Crystal; Symmetry; System; Functional; Remark; Phononic thermal conductivity kph at 200 K [W/mK]; Phononic thermal conductivity kph at 400 K [W/mK]; Phononic thermal conductivity kph at 600 K [W/mK]
zinc blende BP; -; substitutional chromium on the boron site (Cr_B), -1 charge state, 1 × 10²⁰ defects per cm³, excluding phonon scattering by free carriers; r2SCAN + T-matrix and Boltzmann transport; this method missed its lab check on dopants that give free carriers; 274; 128; 90.5
zinc blende InAs; F-43m; substitutional gadolinium on the indium site (Gd_In), neutral charge state, defect density 1×10²⁰ cm⁻³; PBEsol (partly with r2SCAN force constants) + T-matrix and Boltzmann transport; "the same calculation in r2SCAN missed its lab check; the host's gap nearly or wholly closes in this functional"; 14.7; 8.13; 5.54
zinc blende ZnTe; -; substitutional germanium on the tellurium site (Ge_Te), -2 charge state, 1 × 10²⁰ defects per cm³, excluding phonon scattering by free carriers; r2SCAN + T-matrix and Boltzmann transport; "this method missed its lab check on dopants that give free carriers; the defect's scattering is probably a little low; the change in the bonds probably reaches beyond the atoms calculated"; 22.3; 11.1; 7.00
3C-SiC; F-43m; substitutional magnesium on the carbon site (Mg_C), neutral, off-site Mg, vacancy–interstitial-like, defect concentration 1×10²⁰ cm⁻³; HSE06 (partly with r2SCAN force constants) + T-matrix and Boltzmann transport; "the same calculation in r2SCAN missed its lab check; may not be converged in the phonon mesh; from a small supercell, whose images affect the defect strongly"; 264; 147; 108
beta-Si3N4; P63/m; Sr on Si's site, charge -2, Sr relaxed off the site, like an interstitial beside a vacancy, no free-carrier scattering, 1e20 defects/cm³, averaged over directions; PBEsol (partly with r2SCAN force constants) + T-matrix and Boltzmann transport; "the same calculation in r2SCAN missed its lab check on dopants that give free carriers; the defect's scattering is probably a little low; this method makes the pure crystal's conductivity far too high"; 68.9; 43.8; 33.5